Computed values

PBEsol run on Si: the Si(001) surface with 2 Cl and 1 O added, structure 094ca9 finished: E_rel (start = 0) = -0.76 eV